DFT results

trizinc diantimonide (#12), +2.4% biaxial strain in the (010) plane
functional: DFT-LDA
remark: doubtful: the average over energy may be far from the value at the Fermi level itself, and can even change the other way
density of states within about 0.2 eV of the Fermi level: 0.029 states/eV per atom